DFT (PBEsol) gives monoclinic Au4 Sc1 in C2/m, #12 an average distance from the Sc site to its 12 nearest neighbors of 2.892 angstrom.